Computed values

Compound	Symmetry	System	Theory	Calculated E_P at the smallest direct gap [eV]
Ba2CdTe3	Pnma	-	r²SCAN+rVV10	0.00
wurtzstannite Cu2S4SnZn	-	-	r²SCAN+rVV10	0.87
Nb2O5	P41212	-	r²SCAN	0.04
BaS5Sn2	Pccn	-	r²SCAN+rVV10	0.56
Br6CsRb	R-3m	-	r²SCAN	0.00
Ba3S5Ti	Pnma	-	r²SCAN+rVV10	0.00
Cl3H20N3Si4	P2	gap: HSE06, wavelength: 589, thickness: 500	r²SCAN+rVV10	0.00
HgO3Sb	P-31m	-	r²SCAN	3.48